Calculated properties

| formula | symmetry | theory | remark | result |
|---|---|---|---|---|
| 2D heterostructure WSeS/WTeS | - | HSE06 with r2SCAN's spin-orbit shift | - | calculated energy gap of WTeS 1.65 eV; calculated energy gap of WSeS 1.90 eV |
| Dy/GaP (110) stack | - | DFT (r2SCAN) | - | interfacial energy per unit area (γ_int) -2.97 J/m2 |
| GaAs (110) (F-43m)/CaSe (100) (Fm-3m) interface | - | r2SCAN+rVV10 with HSE06 band edges | - | valence band offset Ev(GaAs) − Ev(CaSe) 0.0919 eV; conduction band offset Ec(GaAs) − Ec(CaSe) -1.45 eV |
| InN (11-20) (P6_3mc)/ZnSe (110) (F-43m) interface | - | r2SCAN+rVV10 with HSE06 band edges | - | valence band offset Ev(InN) − Ev(ZnSe) -0.316 eV; conduction band offset Ec(InN) − Ec(ZnSe) -1.97 eV |
| Fm-3m Cu(100) on P42/nmc HfO2(001), fit 4 | - | r2SCAN+rVV10 with HSE06 band edges | this method failed a lab check: a barrier's change between two metals on one substrate | electron Schottky barrier 1.59 eV; hole Schottky barrier 4.71 eV |
| TaVO5 (100) (Pnma) deposited on LiCl (100) (Fm-3m) | - | r2SCAN+rVV10 | - | separation work 0.168 J/m2; smallest cross-interface atomic separation 2.07 angstrom; dipole potential step across the interface -0.475 eV |
| CdZnTe2 (112) (P-4m2) [zincblende (110)] deposited on CuInSe2 (101) (I-42d), fit 2 | - | r2SCAN+rVV10 | - | separation work 0.530 J/m2; smallest cross-interface atomic separation 2.50 angstrom; dipole potential step across the interface -0.208 eV |
| La4Ni2InB6 | R-3m | DFT (r2SCAN) | the crystal is unstable | negative of the reaction energy with solid Cu 0.30 eV per Cu atom |